When Ta2 W5 in C2/m, #12 is calculated with r²SCAN, the average first-shell bond length around the W site is 2.870 angstrom. When Ag3 W5 in C2/m, #12 is calculated with r²SCAN (remark: doubtful: the result may have an error that comes from the set-up or the analysis), the average first-shell bond length around the W site is 2.936 angstrom.